With PBEsol (partly with r²SCAN force constants) + T-matrix and Boltzmann transport, we obtain for Si on O's site in ZnInGaO4 (space group R3m) (ordered model, (1 Zn + 3 In)-coordinated O site, charge +4, Si relaxed off the site, like an interstitial beside a vacancy, no free-carrier scattering, 1e20 defects/cm³, averaged over directions) (remark: the same calculation in r2SCAN missed its lab check on dopants that give free carriers; the defect's scattering is probably a little low; the real, disordered material conducts heat much less well; rough, as an atom is too loosely held to be harmonic) a lattice thermal conductivity at room temperature with defect scattering from force-constant changes only of 10.8 W/(m K).